Computed values

v2-sregTM run on GaSr₄Zn₃ in Pmm2 finished: DOS within ~0.2 eV of E_F = 0.844 states/eV per atom
MACE-MPA-0 (machine-learned potential) run on Ba₃Bi₂N₇ in I4/mmm finished: bulk modulus = 70 GPa